{"compound": "interstitial-type H defect near the boundary of non-crystalline Y₂O₃ on non-crystalline SiO₂", "system": "5.6 Å into the amorphous Y2O3 from interface 2, bonded to 1 O + 1 Y at charge +1, bonded to 4 Y at charge -2", "method": "TASK", "remark": "one site in one model; the glass itself may hold the carrier; its depth differs with its charge; the same calculation in HSE06 missed its lab check", "Et − Ev (-1/-2), a-Y₂O₃ [eV]": 5.09}